cobalt disilicide (space group Fm3̄m) by PBEsol on rescaled r²SCAN geometries -> heat of formation -0.58 eV/atom; vs observed: formation enthalpy -24.6 kcal/mol, or -0.356 eV/atom (298 K)
hafnium diboride (space group P6/mmm) by r²SCAN+rVV10 on rescaled r²SCAN geometries -> heat of formation -1.11 eV/atom; vs observed: formation enthalpy -336.6 kJ/mol, or -1.163 eV/atom (hexagonal, 298 K)
IrSi (space group Pnma) by RPBE on r²SCAN geometries -> heat of formation -0.66 eV/atom; vs observed: formation enthalpy -134 kJ/mol (298 K)